DFT results

Q: What does DFT (r2SCAN) give for calcium rhodium fluoride (CaRhF7) (P2_1)?
A: The volume is 15 Å³ per atom.

Task: estimate the hybrid DFT (HSE06) result for CsKPtTe2 (Cmcm).
Answer: calculated band gap 0.4 eV

Task: estimate the DFT (PBE) result for silver yttrium sulfide (AgYS2) (R-3m).
Answer: volume 27 Å³ per atom

Task: estimate the r2SCAN+rVV10 result for Cs3SbBr6 (R-3c).
Answer: density 3.89 g/cm³, energy above competing phases 28 meV/atom and cohesive energy 2.94 eV/atom

Q: What does DFT (r2SCAN) give for barium gold antimonide (BaAuSb) (P6_3/mmc)?
A: The formation energy is -1.1 eV per atom.

Task: estimate the DFT (r2SCAN) result for intermetallic Hf4NiAl2 (Cmmm).
Answer: volume 18 Å³ per atom

Task: estimate the r2SCAN+rVV10 result for cesium gold chloride (CsAuCl2) (Cccm).
Answer: calculated least direct gap 2.57 eV

Task: estimate the hybrid DFT (HSE06) result for LiLaTe2 (R-3m).
Answer: calculated least direct gap 2.62 eV

Q: What does DD-r2SCANH with spin-orbit coupling give for ordered Rb0.5K1.5O (P4_2/mcm)?
A: The excess of the least direct gap over the band gap by DD-r2SCANH is 0.00 eV.

Task: estimate the band alignment (HSE06, as a correction to r2SCAN) result for a (100)-oriented surface of calcium tin nitride (CaSnN2) (Pna2_1) (against: water).
Answer: margin for making hydrogen at pH 7 by HSE06 1.60 eV, margin for making oxygen at pH 7 by HSE06 -0.35 eV and limiting margin for splitting neutral water by HSE06 -0.35 eV

Q: What does DFT (r2SCAN) give for cesium platinum phosphide (CsPt2P) (P4/nmm)?
A: The density is 8.84 g/cm³, the energy above competing phases is -83 meV/atom, the cohesive energy is 4.37 eV/atom and the states at Fermi level is 0.31 per eV per atom.

Task: estimate the r2SCAN+rVV10 result for PtCs6SeI2 (P4mm) (species: Cs, start: crystal) (remark: the crystal is unstable).
Answer: energy to give off solid Cs -0.41 eV per Cs atom